Calculated properties

Within rev-vdW-DF2, the reaction MoO2Cl2* → MoOCl2* + O* on Mo(110) precovered with 8.0 Cl per nm² (1.12 nm² cell) (remark: the saddle has no imaginary mode on a rigid slab; the layer rearranges into a higher form than its reference, and a lower one may exist) is found to have a Mo–O distance in the transition state, breaking bond of 2.86 Å, a net charge on the adsorbate at the saddle point (Bader partitioning) of -2.04 e and a ΔZPE‡ (forward) of -0.01 eV.